According to DFT (r2SCAN), the (11-20) surface of NaSnP [P63mc] (7.7 Å film) has an electron affinity (EA) of 2.51 eV.

According to r²SCAN+D3(BJ), a sheet of Sb6SSe2Te6 [Cm, No. 8] (2 layers) (remark: doubtful) has an electron affinity (EA) of 3.95 eV.

At the PBE+D3(BJ) level, a sheet of GaS [R-3m] (2 layers) shows an electron affinity (EA) of 3.87 eV.

According to PBE+D3(BJ), a sheet of PbI2 [P63mc] (3 layers) has an electron affinity (EA) of 3.84 eV.

According to PW91, a (100) film of AlGaInAs3 (about 8 Å thick ({100} on the underlying tetragonal axes), with P for the outermost As) has an electron affinity (EA) of 4.17 eV.

According to DFT (PBE), the (10-10) surface plane of 2H-InAs (14.9 Å film) has an electron affinity (EA) of 4.36 eV. When InAs (cubic, F-43m) is measured, the electron affinity is 4.9 eV.

At the HSE06@PBE level, the (11-20) surface plane of Zn2STe [P3m1, No. 156] (8.1 Å film) shows an electron affinity (EA) of 3.13 eV.

According to DFT (r2SCAN), the (11-20) surface plane of CuAgI2 [P3m1, No. 156] (10.8 Å film) has an electron affinity (EA) of 3.49 eV.

According to HSE03, a (100) film of CoMnF4 (about 10 Å thick ({110} on the underlying tetragonal axes)) (remark: not the ground state) has an electron affinity (EA) of 3.83 eV.

At the r²SCAN+D3(BJ) level, the (11-20) surface of Al2CS [R3m] (13.8 Å film) shows an electron affinity (EA) of 3.71 eV.

At the r²SCAN+D3(BJ)-ATM level, a sheet of As2Te3 [C2/m] (2 layers) shows an electron affinity (EA) of 4.18 eV.

According to PBE+D3(BJ), a sheet of MoWSe2Te2 [Pm, No. 6] (1 layer) has an electron affinity (EA) of 3.57 eV.

According to r²SCAN+rVV10, a sheet of Ga2TeS (remark: doubtful) has an electron affinity (EA) of 3.75 eV.

According to DFT (PBEsol), the (11-20) surface plane of Si3C [P3m1, No. 156] (3.4 Å film) has an electron affinity (EA) of 4.49 eV.

According to DFT (PBE), the (110) surface plane of AlSc2N3 [I4/mmm, No. 139] (11.0 Å film) has an electron affinity (EA) of 2.91 eV.

At the PW91 level, a neutral V(Te) center (3-fold site) in a sheet of Sb2Te3 (under -2% of biaxial strain in its plane, 45-atom cell) shows an electron affinity (EA) of 4.09 eV.